Calculations on vanadium substituting for Si in zinc-blende Si0.5Ge0.5 (an ordered alloy, charge -1, spin 1, about Td symmetry, nucleus: Si with 4 Ge at 2.39 to 2.40 Å, 7.87 Å from the atom with the most spin, mean of 12 alike) with HSE06 yield a net spin on the atom (in its Voronoi cell) of -0.003 electrons and a net p spin on the atom (in its PAW sphere) of -0.001 electrons.

Calculations on the band of the rock of CH3 bonded to N (the 2nd highest in wavenumber of 3 such; one mode per cell) at the reacting site after the step Si-H* + Mo(NtBu)2(NMe2)2 → Si-Mo(NtBu)2(NMe2)* + HNMe2 on H-passivated Si(100)-2×1 surface made up of H–Si–Si–H dimers (1.2 nm² supercell) with PBEsol (remark: not checked against measurements; the product may have lower forms) yield an infrared intensity (per cell, field normal to the surface) of 0.2 km/mol.